Calculated properties

Formula; Case; Method; Remark; ΔE_TS relative to the clean surface (gas-phase reference for both) [eV]
the reaction HCOOH* + I* → HCOO* + HI* on Mo(321) precovered with 5.4 I per nm²; 1.11 nm² cell; rev-vdW-DF2; "this method missed its lab check on clean surfaces' barriers; the layer rearranges into a higher form than its reference, and a lower one may exist; the path's real top is probably higher; only an estimate, as no saddle converged; it binds differently on the clean surface"; 2.01